At the optB88-vdW level, KGaGeSeS3 (P1) shows a mixing energy relative to KGaGeS4 and KGaGeSe4 in the I-4 structure of 2.880 meV/atom.